| Formula | Space group | Method | Calculated minimum direct energy gap [eV] |
|---|---|---|---|
| RbPt2Se3 | R-3m | HSE06 | 1.68 |
| Li10Sc3TeI17 | I-4c2 | r²SCAN | 2.22 |